Simulation summary

Crystal	Space group	Case	Functional	Strain energy per atom [meV per atom]	Uniaxial normal stress (compression negative) [GPa]
rhombohedral ordered Ge0.75Sn0.25	R3m	+3% [11-20] uniaxial strain, lateral dimensions fixed	GFN1-xTB (tight binding)	7.092	2.744